First-principles data

Compound  Symmetry  Case  Functional  Computed bandgap [eV]
tetragonal Na3TaSe4  I-42m  3 GPa  HSE06 hybrid DFT  3.1